Computed values

* YbAsO4 [I41/amd]: DFT-r2SCAN electron mass parallel to the c-axis 49 m₀
* orthorhombic VRbO3 [#57]: DFT-r2SCAN electron mass parallel to the c-axis 2.5 m₀, conduction-band effective mass along b 21 m₀, electron effective mass along a 30 m₀
* tetragonal Ag2SrSe2 [#139]: DFT-r2SCAN mn* parallel to the (001) plane 0.18 m₀, electron mass parallel to the c-axis 0.11 m₀
* rhombohedral HoPm3Cs4S8 [#166]: r2SCAN+rVV10 mn* parallel to the (001) plane 0.48 m₀, electron mass parallel to the c-axis 0.61 m₀
* Cd3In2F8 [C2/m]: r2SCAN+rVV10 electron eff. mass (10° off the (100) normal) 0.35 m₀, electron m* at 10° relative to the c axis 0.83 m₀, conduction-band effective mass along b 1.3 m₀
* monoclinic Ni3Sr8N8 [#12]: DFT-r2SCAN conduction-band effective mass along b 2.2 m₀, electron effective mass at 13° from [10−1] 31 m₀, electron effective mass in a direction tilted 33 degrees from the perpendicular to the ab plane 42 m₀
* monoclinic CrPbLi4O6 [#5]: DFT-r2SCAN conduction-band effective mass along b 14 m₀, electron eff. mass (7° off the (100) normal) 45 m₀
* monoclinic TlLiCsCl3 [#11]: r2SCAN+rVV10 conduction-band effective mass at 3° from the a axis 0.57 m₀, conduction-band effective mass along b 1.1 m₀, electron effective mass in a direction tilted 3 degrees from the perpendicular to the ab plane 3.6 m₀